| compound | space group | method | remark | calculated electronic band gap [eV] |
|---|---|---|---|---|
| potassium manganese trichloride | P4/mbm | PBEsol | not the ground state | 0.87 |
| Ti3MoZn2 intermetallic | Cmmm | HSE06 | - | 0.00 |